Simulation summary

Cd₃ZnTe₄ in No. 215 by HSE06 (remark: doubtful: it includes the strain energy of another functional's geometry) -> enthalpy of mixing ΔH_mix from the F-43m end members ZnTe and CdTe 6.673 meV atom⁻¹
Zn3CdTe4 in P-43m by PET-MAD-S 1.6 (machine-learned potential) -> enthalpy of mixing ΔH_mix from the F-43m end members ZnTe and CdTe 10.30 meV atom⁻¹